Calculated properties

[transition-state theory on optB88-vdW//r2SCAN+rVV10] amorphous SiO2 with 4.1 OH per nm², reaction O-H* + MoF6 → O-MoF5* + HF at a full inhibitor layer of bis(dimethylamino)dimethylsilane (bound by SiMe2(NMe2)2 + H* → SiC4H12N* + C2H7N; 2.1 per nm²), less one molecule per cell,, 1.45 nm² cell, gas at 10 Pa (remark: not checked against measurements; its electronic state is in doubt; one patch of a glass that a learned potential made; the reference layer relaxed to a lower form; the slab has a lower form; with estimated vibrations): k_B T² d ln k/dT for the reaction from the adsorbed state at 400 °C = 1.01 eV, log10 of the rate constant from the adsorbed state in s⁻¹ at 400 °C = 4.4